Simulation summary

According to r²SCAN, an In atom (bonded to 5 O; to 6 O without the defect; 2.17 Å from the defect) at an O vacancy (charge +2; the missing O was bonded to 2 In and 1 Zn; nearest metals In at 2.2 Å, Zn at 2.5 Å, Ga at 2.9 Å, In at 3.4 Å and Zn at 3.5 Å) in amorphous InGaZnO4 (cooled at 3 K/ps) (remark: such values missed their lab check, which had only other elements; a learned potential made the glass) has a quadrupole coupling C_Q of ¹¹⁵In of -262 MHz and a field-gradient asymmetry η of 0.38. At the r2SCAN+rVV10 level, rutile TiO2 with 1 O replaced by N and 1 interstitial hydrogen in a supercell of 8 formula units (lowest arrangement found, stress-free, space group Cm) (remark: not checked against measurements) shows a share of O in the valence band edge of 0.85, a share of N in the valence band edge of 0.10 and a share of Ti in the conduction band edge of 0.96. At the r2SCAN+rVV10 level, Ca and Zr co-doped wurtzite AlN (8.33% and 8.33% of cation sites, respectively) ((0001) film at -1% biaxial strain, one quasi-random Al40Ca4Zr4N48 cell) shows a mean Born effective charge of N (perpendicular to c) of -2.65 e and a mean Born effective charge of N (along c) of -2.80 e. At the r2SCAN+SOC + Boltzmann transport with a constant relaxation time level, LuB12 in Fm-3m (r2SCAN structure) (remark: the same calculation in r2SCAN missed its lab check on Hall coefficients for a constant mean free path) shows an ordinary weak-field Hall coefficient at 295 K (negative if electron-like) of -4.45 ×10⁻¹⁰ m³/C. According to r2SCAN-D4//PBE0-D3(BJ), the gas-phase reaction Si2Cl6 + HF → SiFCl3 + SiHCl3 (remark: not checked against measurements; the barrier from the reactants' complex may be much higher) has an activation enthalpy at 298 K (one step, from separated reactants) of 152.1 kJ/mol. According to PBEsol, the band of the rock of CH3 bonded to N (the 4th highest in wavenumber of 4 such; one mode per cell) at the reacting site after the step SiMe3(NMe2) → SiMe3* + NMe2* on bare AlN(10-10) (0.9 nm² cell) (remark: the product may have lower forms) has a harmonic wavenumber of 1020 cm-1. At the LDA level, wurtzite ZnO with Li on 8.33% of the cation sites and Ga on 8.33% of the cation sites (stress-free, one quasi-random Zn40Li4Ga4O48 cell) (remark: not checked against measurements) shows a longitudinal sound speed along c at open circuit of 6.28 km/s. According to r2SCAN+rVV10//rev-vdW-DF2, the reaction Ru(C6H6)(tmm)* + O* → Ru(C6H6)* + CH2C(CH2)CH2O* on Ru(0001) (tmm: trimethylenemethane) (remark: the same calculation in rev-vdW-DF2 missed its lab check; only an estimate, as no saddle converged) has an activation barrier from the separately adsorbed reactants of 0.79 eV.